We ran PBE-D4 on STF-type SiGeO4 at 365 K and 6 bar (Cl2 alone) and found that its heat of adsorption is 36.8 kJ/mol and its barrier through the crystal is 1.95 RT.
We ran the DFT code (rVV10) on AlPO4 (framework type CAN) at T = 480 K and p = 6 bar (SF6 alone) and found that its heat of adsorption is 60.4 kJ/mol and its barrier through the crystal is 0.620 RT.